Simulation summary

crystal  case  theory  remark  quadrupole coupling C_Q of ⁷¹Ga [MHz]
a-InGaZnO4 (cooling rate 270 K/ps)  Ga atom (bonded to 4 O; to 5 O without the defect; 2.38 Å from the defect) at interstitial H (charge +1; as a hydroxyl; nearest metals Zn at 2.2 Å, Ga at 2.4 Å, Zn at 2.6 Å, Zn at 2.7 Å and In at 2.7 Å)  HSE06 on r2SCAN geometries  such values missed their lab check; a learned potential made the glass; the sign means little, as η is near 1  16.9